crystal, symmetry, case, method, remark, result
corundum (alumina), -, "defect pair of an oxygen vacancy defect and an oxygen vacancy defect, q = -1, S = 1/2, approximately C_i symmetry", hybrid DFT (HSE06), -, spin population summed over all Al atoms 0.76 electrons; spin population summed over all O atoms 0.24 electrons
wurtzite aluminum nitride, P6_3mc, "defect pair of interstitial hydrogen and a nitrogen interstitial, net charge -1, electron spin 1/2, roughly Cs local symmetry", PBEsol on HSE06 geometries, this charge is never the stable one, spin population summed over all Al atoms 0.07 electrons; spin population summed over all H atoms 0.06 electrons; spin population summed over all N atoms 0.87 electrons
monoclinic hafnium oxide, -, "defect pair of an aluminum-for-hafnium substitution and an oxygen vacancy defect, charge state +2, total spin 1/2, O site with CN = 3 (avg. O–Hf 2.08 Å), point group ≈ C1", hybrid DFT (HSE06), -, spin population summed over all Al atoms -0.01 electrons; spin population summed over all Hf atoms -0.01 electrons; spin population summed over all O atoms 1.02 electrons